Ge5Se4S (space group C2/m) was studied in r2SCAN meta-GGA, where its ratio of bulk to shear moduli (K/G) equals 1.27, its P-wave velocity V<sub>P</sub> equals 4.86 km s⁻¹, its speed of sound (transverse waves) equals 3.01 km s⁻¹, its mean sound speed equals 3.32 km s⁻¹, its Θ<sub>D</sub> equals 354 K and its minimum phonon thermal conductivity equals 0.78 W/(m K).

Within r2SCAN meta-GGA, Sc<sub>4</sub>Au<sub>3</sub>Ga (space group R-3m) (remark: metallic, and in good metals electrons carry most of the heat) is found to have a ratio of bulk to shear moduli (K/G) of 2.74, a P-wave velocity V<sub>P</sub> of 4.21 km s⁻¹, a speed of sound (transverse waves) of 2.08 km s⁻¹, a mean sound speed of 2.34 km s⁻¹, a Θ<sub>D</sub> of 260 K and a minimum phonon thermal conductivity of 0.65 W/(m K).

HfPt6Ag (space group P4/mmm) was studied in r2SCAN meta-GGA (remark: metallic, and in good metals electrons carry most of the heat), where its ratio of bulk to shear moduli (K/G) equals 2.91, its P-wave velocity V<sub>P</sub> equals 4.20 km s⁻¹, its speed of sound (transverse waves) equals 2.04 km s⁻¹, its mean sound speed equals 2.29 km s⁻¹, its Θ<sub>D</sub> equals 271 K and its minimum phonon thermal conductivity equals 0.73 W/(m K).

Within r2SCAN meta-GGA, Sr<sub>3</sub>Al<sub>2</sub>SnGe (space group Imm2) (remark: metallic, and in good metals electrons carry most of the heat) is found to have a ratio of bulk to shear moduli (K/G) of 1.37, a P-wave velocity V<sub>P</sub> of 4.52 km s⁻¹, a speed of sound (transverse waves) of 2.75 km s⁻¹, a mean sound speed of 3.04 km s⁻¹, a Θ<sub>D</sub> of 291 K and a minimum phonon thermal conductivity of 0.58 W/(m K).

Within r2SCAN meta-GGA, TiV5Mo6 (space group Immm) (remark: metallic, and in good metals electrons carry most of the heat) is found to have a ratio of bulk to shear moduli (K/G) of 4.83, a P-wave velocity V<sub>P</sub> of 5.85 km s⁻¹, a speed of sound (transverse waves) of 2.36 km s⁻¹, a mean sound speed of 2.67 km s⁻¹, a Θ<sub>D</sub> of 326 K and a minimum phonon thermal conductivity of 0.99 W/(m K).

CuNbO<sub>3</sub> (space group C2/m) was studied in r2SCAN meta-GGA, where its ratio of bulk to shear moduli (K/G) equals 2.08, its P-wave velocity V<sub>P</sub> equals 4.16 km s⁻¹, its speed of sound (transverse waves) equals 2.25 km s⁻¹, its mean sound speed equals 2.51 km s⁻¹, its Θ<sub>D</sub> equals 312 K and its minimum phonon thermal conductivity equals 0.84 W/(m K).

Within r2SCAN meta-GGA, YMgCo<sub>2</sub>Ge<sub>2</sub> (space group P-3m1) (remark: metallic, and in good metals electrons carry most of the heat) is found to have a ratio of bulk to shear moduli (K/G) of 1.58, a P-wave velocity V<sub>P</sub> of 5.46 km s⁻¹, a speed of sound (transverse waves) of 3.20 km s⁻¹, a mean sound speed of 3.55 km s⁻¹, a Θ<sub>D</sub> of 417 K and a minimum phonon thermal conductivity of 1.0 W/(m K).

CdAs2 (space group P21/c) was studied in r2SCAN+rVV10, where its ratio of bulk to shear moduli (K/G) equals 2.49, its P-wave velocity V<sub>P</sub> equals 3.79 km s⁻¹, its speed of sound (transverse waves) equals 1.94 km s⁻¹, its mean sound speed equals 2.17 km s⁻¹, its Θ<sub>D</sub> equals 215 K and its minimum phonon thermal conductivity equals 0.47 W/(m K).

Within r2SCAN meta-GGA, Cs<sub>2</sub>PtH<sub>4</sub> (space group P4<sub>2</sub>/mnm) is found to have a ratio of bulk to shear moduli (K/G) of 2.69, a P-wave velocity V<sub>P</sub> of 2.11 km s⁻¹, a speed of sound (transverse waves) of 1.05 km s⁻¹, a mean sound speed of 1.18 km s⁻¹, a Θ<sub>D</sub> of 122 K and a minimum phonon thermal conductivity of 0.28 W/(m K).

CaBiCrO<sub>5</sub> (space group P2<sub>1</sub>/c) was studied in r2SCAN+U, where its ratio of bulk to shear moduli (K/G) equals 2.06, its P-wave velocity V<sub>P</sub> equals 4.30 km s⁻¹, its speed of sound (transverse waves) equals 2.33 km s⁻¹, its mean sound speed equals 2.60 km s⁻¹, its Θ<sub>D</sub> equals 308 K and its minimum phonon thermal conductivity equals 0.79 W/(m K).

Si<sub>2</sub>BAs (space group I-42d) was studied in r2SCAN meta-GGA, where its ratio of bulk to shear moduli (K/G) equals 1.19, its P-wave velocity V<sub>P</sub> equals 8.14 km s⁻¹, its speed of sound (transverse waves) equals 5.13 km s⁻¹, its mean sound speed equals 5.65 km s⁻¹, its Θ<sub>D</sub> equals 664 K and its minimum phonon thermal conductivity equals 1.6 W/(m K).

Within r2SCAN meta-GGA, LiSr<sub>2</sub>TcH<sub>6</sub> (space group P-3m1) is found to have a ratio of bulk to shear moduli (K/G) of 1.66, a P-wave velocity V<sub>P</sub> of 4.16 km s⁻¹, a speed of sound (transverse waves) of 2.40 km s⁻¹, a mean sound speed of 2.67 km s⁻¹, a Θ<sub>D</sub> of 347 K and a minimum phonon thermal conductivity of 0.95 W/(m K).

Within r2SCAN meta-GGA, Zn<sub>4</sub>InAs<sub>3</sub> (space group R-3m) (remark: metallic, and in good metals electrons carry most of the heat) is found to have a ratio of bulk to shear moduli (K/G) of 1.90, a P-wave velocity V<sub>P</sub> of 3.54 km s⁻¹, a speed of sound (transverse waves) of 1.97 km s⁻¹, a mean sound speed of 2.19 km s⁻¹, a Θ<sub>D</sub> of 236 K and a minimum phonon thermal conductivity of 0.54 W/(m K).

Within r2SCAN meta-GGA, CaNiRhP2 (space group I-4m2) (remark: metallic, and in good metals electrons carry most of the heat) is found to have a ratio of bulk to shear moduli (K/G) of 2.06, a P-wave velocity V<sub>P</sub> of 6.13 km s⁻¹, a speed of sound (transverse waves) of 3.33 km s⁻¹, a mean sound speed of 3.71 km s⁻¹, a Θ<sub>D</sub> of 449 K and a minimum phonon thermal conductivity of 1.2 W/(m K).

Within r2SCAN meta-GGA, YSb5O12 (space group R-3m) is found to have a ratio of bulk to shear moduli (K/G) of 1.69, a P-wave velocity V<sub>P</sub> of 5.52 km s⁻¹, a speed of sound (transverse waves) of 3.17 km s⁻¹, a mean sound speed of 3.53 km s⁻¹, a Θ<sub>D</sub> of 440 K and a minimum phonon thermal conductivity of 1.2 W/(m K).

Within r2SCAN meta-GGA, Ba2In2Sn (space group C2/m) (remark: metallic, and in good metals electrons carry most of the heat) is found to have a ratio of bulk to shear moduli (K/G) of 1.51, a P-wave velocity V<sub>P</sub> of 3.18 km s⁻¹, a speed of sound (transverse waves) of 1.89 km s⁻¹, a mean sound speed of 2.09 km s⁻¹, a Θ<sub>D</sub> of 185 K and a minimum phonon thermal conductivity of 0.34 W/(m K).

Within r2SCAN meta-GGA, Sr2CuPdO4 (space group P4/mmm) is found to have a ratio of bulk to shear moduli (K/G) of 1.75, a P-wave velocity V<sub>P</sub> of 5.92 km s⁻¹, a speed of sound (transverse waves) of 3.37 km s⁻¹, a mean sound speed of 3.74 km s⁻¹, a Θ<sub>D</sub> of 467 K and a minimum phonon thermal conductivity of 1.2 W/(m K).

SrCuGa<sub>2</sub>Si (space group Imm2) was studied in r2SCAN meta-GGA (remark: metallic, and in good metals electrons carry most of the heat), where its ratio of bulk to shear moduli (K/G) equals 1.51, its P-wave velocity V<sub>P</sub> equals 4.94 km s⁻¹, its speed of sound (transverse waves) equals 2.93 km s⁻¹, its mean sound speed equals 3.24 km s⁻¹, its Θ<sub>D</sub> equals 363 K and its minimum phonon thermal conductivity equals 0.85 W/(m K).

CuZnF<sub>5</sub> (space group P2<sub>1</sub>/c) was studied in r2SCAN meta-GGA, where its ratio of bulk to shear moduli (K/G) equals 2.60, its P-wave velocity V<sub>P</sub> equals 4.28 km s⁻¹, its speed of sound (transverse waves) equals 2.16 km s⁻¹, its mean sound speed equals 2.42 km s⁻¹, its Θ<sub>D</sub> equals 319 K and its minimum phonon thermal conductivity equals 0.94 W/(m K).

C<sub>14</sub>H<sub>18</sub>Cu<sub>2</sub>N<sub>2</sub>O<sub>14</sub> (space group P-1) was studied in r2SCAN+rVV10, where its ratio of bulk to shear moduli (K/G) equals 2.01, its P-wave velocity V<sub>P</sub> equals 4.78 km s⁻¹, its speed of sound (transverse waves) equals 2.61 km s⁻¹, its mean sound speed equals 2.91 km s⁻¹, its Θ<sub>D</sub> equals 415 K and its minimum phonon thermal conductivity equals 1.3 W/(m K).

Within r2SCAN meta-GGA, La3Mg2Ni4 (space group C2/m) (remark: metallic, and in good metals electrons carry most of the heat) is found to have a ratio of bulk to shear moduli (K/G) of 3.73, a P-wave velocity V<sub>P</sub> of 3.55 km s⁻¹, a speed of sound (transverse waves) of 1.58 km s⁻¹, a mean sound speed of 1.78 km s⁻¹, a Θ<sub>D</sub> of 192 K and a minimum phonon thermal conductivity of 0.49 W/(m K).

Within r2SCAN meta-GGA, Mg<sub>5</sub>Rh<sub>4</sub>Ga<sub>2</sub> (space group P-1) (remark: metallic, and in good metals electrons carry most of the heat) is found to have a ratio of bulk to shear moduli (K/G) of 2.46, a P-wave velocity V<sub>P</sub> of 5.13 km s⁻¹, a speed of sound (transverse waves) of 2.64 km s⁻¹, a mean sound speed of 2.95 km s⁻¹, a Θ<sub>D</sub> of 348 K and a minimum phonon thermal conductivity of 0.91 W/(m K).

Within r2SCAN meta-GGA, Zr<sub>4</sub>Zn<sub>2</sub>N (space group Fd-3m) (remark: metallic, and in good metals electrons carry most of the heat) is found to have a ratio of bulk to shear moduli (K/G) of 2.43, a P-wave velocity V<sub>P</sub> of 5.46 km s⁻¹, a speed of sound (transverse waves) of 2.82 km s⁻¹, a mean sound speed of 3.15 km s⁻¹, a Θ<sub>D</sub> of 364 K and a minimum phonon thermal conductivity of 0.93 W/(m K).

Within r2SCAN+rVV10, CaAs (space group P-62m) is found to have a ratio of bulk to shear moduli (K/G) of 1.56, a P-wave velocity V<sub>P</sub> of 5.12 km s⁻¹, a speed of sound (transverse waves) of 3.01 km s⁻¹, a mean sound speed of 3.34 km s⁻¹, a Θ<sub>D</sub> of 335 K and a minimum phonon thermal conductivity of 0.71 W/(m K).

ZnHfN<sub>2</sub> (space group I4<sub>1</sub>/amd) was studied in r2SCAN meta-GGA, where its ratio of bulk to shear moduli (K/G) equals 1.86, its P-wave velocity V<sub>P</sub> equals 5.73 km s⁻¹, its speed of sound (transverse waves) equals 3.21 km s⁻¹, its mean sound speed equals 3.57 km s⁻¹, its Θ<sub>D</sub> equals 473 K and its minimum phonon thermal conductivity equals 1.3 W/(m K).

Ba<sub>2</sub>NiO<sub>4</sub> (space group I4/mmm) was studied in r2SCAN+U (remark: metallic, and in good metals electrons carry most of the heat), where its ratio of bulk to shear moduli (K/G) equals 2.01, its P-wave velocity V<sub>P</sub> equals 4.96 km s⁻¹, its speed of sound (transverse waves) equals 2.71 km s⁻¹, its mean sound speed equals 3.03 km s⁻¹, its Θ<sub>D</sub> equals 367 K and its minimum phonon thermal conductivity equals 0.96 W/(m K).

Ba<sub>2</sub>Ga<sub>2</sub>Ge<sub>2</sub>P (space group C2/m) was studied in r2SCAN meta-GGA (remark: metallic, and in good metals electrons carry most of the heat), where its ratio of bulk to shear moduli (K/G) equals 1.80, its P-wave velocity V<sub>P</sub> equals 3.79 km s⁻¹, its speed of sound (transverse waves) equals 2.14 km s⁻¹, its mean sound speed equals 2.38 km s⁻¹, its Θ<sub>D</sub> equals 241 K and its minimum phonon thermal conductivity equals 0.52 W/(m K).

CaLa<sub>4</sub>N<sub>4</sub> (space group I4/m) was studied in r2SCAN meta-GGA (remark: metallic, and in good metals electrons carry most of the heat), where its ratio of bulk to shear moduli (K/G) equals 1.66, its P-wave velocity V<sub>P</sub> equals 4.99 km s⁻¹, its speed of sound (transverse waves) equals 2.89 km s⁻¹, its mean sound speed equals 3.20 km s⁻¹, its Θ<sub>D</sub> equals 349 K and its minimum phonon thermal conductivity equals 0.80 W/(m K).

Ti<sub>3</sub>PN (space group Cmcm) was studied in r2SCAN meta-GGA (remark: metallic, and in good metals electrons carry most of the heat), where its ratio of bulk to shear moduli (K/G) equals 1.62, its P-wave velocity V<sub>P</sub> equals 8.59 km s⁻¹, its speed of sound (transverse waves) equals 5.00 km s⁻¹, its mean sound speed equals 5.54 km s⁻¹, its Θ<sub>D</sub> equals 710 K and its minimum phonon thermal conductivity equals 1.9 W/(m K).

Within r2SCAN meta-GGA, CaPtAl<sub>5</sub> (space group P4/mmm) (remark: metallic, and in good metals electrons carry most of the heat) is found to have a ratio of bulk to shear moduli (K/G) of 1.39, a P-wave velocity V<sub>P</sub> of 6.04 km s⁻¹, a speed of sound (transverse waves) of 3.66 km s⁻¹, a mean sound speed of 4.04 km s⁻¹, a Θ<sub>D</sub> of 457 K and a minimum phonon thermal conductivity of 1.1 W/(m K).

SrAuGa<sub>2</sub>Al (space group Imm2) was studied in r2SCAN meta-GGA (remark: metallic, and in good metals electrons carry most of the heat), where its ratio of bulk to shear moduli (K/G) equals 1.85, its P-wave velocity V<sub>P</sub> equals 4.15 km s⁻¹, its speed of sound (transverse waves) equals 2.32 km s⁻¹, its mean sound speed equals 2.59 km s⁻¹, its Θ<sub>D</sub> equals 279 K and its minimum phonon thermal conductivity equals 0.64 W/(m K).

Within r2SCAN+rVV10, LaRu<sub>4</sub>Bi<sub>12</sub> (space group Im-3) (remark: metallic, and in good metals electrons carry most of the heat) is found to have a ratio of bulk to shear moduli (K/G) of 2.17, a P-wave velocity V<sub>P</sub> of 3.56 km s⁻¹, a speed of sound (transverse waves) of 1.90 km s⁻¹, a mean sound speed of 2.12 km s⁻¹, a Θ<sub>D</sub> of 212 K and a minimum phonon thermal conductivity of 0.46 W/(m K).